Simulation summary

tetragonal CuAgAlFeS4 in I-4, (1,1) superlattice
functional: SevenNet-l3i5 (machine-learned potential)
remark: not the ground state
second-order elastic constant C44: 23.19 GPa
highest zone-center phonon frequency of the computed cell: 379.0 1/cm
Poisson's ratio νH in the Hill approximation: 0.368
longitudinal wave velocity of the polycrystalline aggregate: 4.747 km/s
vt (polycrystal): 2.166 km/s
θD^el: 267.2 K

trigonal FrKAu2Te2 in P-3m1
functional: PET-MAD-S 1.6 (machine-learned potential)
second-order elastic constant C44: 10.53 GPa
highest zone-center phonon frequency of the computed cell: 110.0 1/cm
Poisson's ratio νH in the Hill approximation: 0.316
longitudinal wave velocity of the polycrystalline aggregate: 2.631 km/s
vt (polycrystal): 1.365 km/s
θD^el: 139.8 K

rhombohedral W2Pd4CdAu in R-3m, (1,1) superlattice
functional: PET-OMAD-S (machine-learned potential)
second-order elastic constant C44: 54.87 GPa
Poisson's ratio νH in the Hill approximation: 0.382
longitudinal wave velocity of the polycrystalline aggregate: 4.175 km/s
vt (polycrystal): 1.822 km/s
θD^el: 245.4 K

trigonal TiNbCo2Cu2 in P-3m1
functional: MACE-MPA-0 (machine-learned potential)
second-order elastic constant C44: 37.56 GPa
highest zone-center phonon frequency of the computed cell: 291.6 1/cm
Poisson's ratio νH in the Hill approximation: 0.402
longitudinal wave velocity of the polycrystalline aggregate: 5.040 km/s
vt (polycrystal): 2.043 km/s
θD^el: 291.7 K